Calculated properties

compound, symmetry, method, average volume per atom [Å^3/atom]
Sc4ZrCo5, P4/mmm, r2SCAN meta-GGA, 15.7
La7YCo3, P3m1, r2SCAN meta-GGA, 31.8